First-principles data

single adatom of Co on Cu(100) with one quarter of its top-layer sites taken by Ni; DFT (PBEsol) (remark: the same calculation in r2SCAN+rVV10 missed its lab check on metal adatoms; the added element's arrangement is assumed); E_ads (vs. isolated atom, negative = bound) -3.998 eV
single adatom of W on Mo(110) with one quarter of its top-layer sites taken by Al; DFT (PBEsol) (remark: the same calculation in r2SCAN+rVV10 missed its lab check on metal adatoms; the added element's arrangement is assumed); E_ads (vs. isolated atom, negative = bound) -7.112 eV
W adatom on Ru(0001); DFT (PBEsol) (remark: the same calculation in r2SCAN+rVV10 missed its lab check on metal adatoms); E_ads (vs. isolated atom, negative = bound) -7.658 eV